DFT results

Within r2SCAN+rVV10, MgSrBaTe3 (space group No. 62) is found to have an average QTAIM atomic volume of Ba of 28.9 Å^3, an average QTAIM atomic volume of Sr of 21.3 Å^3, an average QTAIM atomic volume of Mg of 7.2 Å^3 and an average QTAIM atomic volume of Te of 51.5 Å^3. Within r2SCAN meta-GGA, Ni4Sc3Si4 (space group No. 71) is found to have an average QTAIM atomic volume of Sc of 10.3 Å^3, an average QTAIM atomic volume of Ni of 13.9 Å^3 and an average QTAIM atomic volume of Si of 17.1 Å^3. InPt2Ge (space group No. 57) was studied in r2SCAN meta-GGA, where its average QTAIM atomic volume of Pt equals 21.2 Å^3, its average QTAIM atomic volume of In equals 17.5 Å^3 and its average QTAIM atomic volume of Ge equals 13.9 Å^3. VNa3O3Se (space group No. 161) was studied in r2SCAN meta-GGA, where its average QTAIM atomic volume of Na equals 9.2 Å^3, its average QTAIM atomic volume of V equals 8.2 Å^3, its average QTAIM atomic volume of O equals 18.6 Å^3 and its average QTAIM atomic volume of Se equals 41.3 Å^3. Within r2SCAN+rVV10, SbNSe (space group No. 14) is found to have an average QTAIM atomic volume of Sb of 31.6 Å^3, an average QTAIM atomic volume of N of 18.5 Å^3 and an average QTAIM atomic volume of Se of 36.7 Å^3. Within r2SCAN meta-GGA, In3TiHf4 (space group No. 123) is found to have an average QTAIM atomic volume of Hf of 20.2 Å^3, an average QTAIM atomic volume of Ti of 14.4 Å^3 and an average QTAIM atomic volume of In of 24.4 Å^3. Ti4N (space group No. 221) was studied in r2SCAN meta-GGA, where its average QTAIM atomic volume of Ti equals 15.0 Å^3 and its average QTAIM atomic volume of N equals 12.0 Å^3. orthorhombic copper(II) niobate was studied in r2SCAN meta-GGA, where its average QTAIM atomic volume of Cu equals 9.2 Å^3, its average QTAIM atomic volume of Nb equals 9.2 Å^3 and its average QTAIM atomic volume of O equals 12.3 Å^3. PtYLiGe2 (space group No. 119) was studied in r2SCAN meta-GGA, where its average QTAIM atomic volume of Li equals 3.1 Å^3, its average QTAIM atomic volume of Y equals 16.0 Å^3, its average QTAIM atomic volume of Pt equals 25.8 Å^3 and its average QTAIM atomic volume of Ge equals 21.7 Å^3. Sr2Rh2Sb (space group C2/c) was studied in r2SCAN meta-GGA, where its average QTAIM atomic volume of Sr equals 19.4 Å^3, its average QTAIM atomic volume of Rh equals 26.5 Å^3 and its average QTAIM atomic volume of Sb equals 29.6 Å^3. Within r2SCAN+U, Y2NpO6 (space group P42/mnm) is found to have an average QTAIM atomic volume of Y of 12.7 Å^3, an average QTAIM atomic volume of Np of 14.1 Å^3 and an average QTAIM atomic volume of O of 15.4 Å^3. Within r2SCAN+rVV10, C14H6Cl2CuN2O8 (space group No. 2) is found to have an average QTAIM atomic volume of Cu of 9.1 Å^3, an average QTAIM atomic volume of C of 9.8 Å^3, an average QTAIM atomic volume of O of 15.6 Å^3, an average QTAIM atomic volume of N of 6.9 Å^3, an average QTAIM atomic volume of H of 6.1 Å^3 and an average QTAIM atomic volume of Cl of 31.1 Å^3. Within r2SCAN meta-GGA, Rh4CaSr2Sb3 (space group No. 115) is found to have an average QTAIM atomic volume of Sr of 18.9 Å^3, an average QTAIM atomic volume of Ca of 12.9 Å^3, an average QTAIM atomic volume of Rh of 23.9 Å^3 and an average QTAIM atomic volume of Sb of 25.7 Å^3. Within r2SCAN meta-GGA, Pd3LaGe2 (space group No. 12) is found to have an average QTAIM atomic volume of La of 21.2 Å^3, an average QTAIM atomic volume of Pd of 18.8 Å^3 and an average QTAIM atomic volume of Ge of 16.8 Å^3. Within r2SCAN meta-GGA, Zn4La3Sr (space group No. 123) is found to have an average QTAIM atomic volume of Sr of 20.5 Å^3, an average QTAIM atomic volume of La of 26.4 Å^3 and an average QTAIM atomic volume of Zn of 29.2 Å^3. In3ZrSc5 (space group No. 193) was studied in r2SCAN meta-GGA, where its average QTAIM atomic volume of Sc equals 14.1 Å^3, its average QTAIM atomic volume of Zr equals 22.8 Å^3 and its average QTAIM atomic volume of In equals 37.7 Å^3.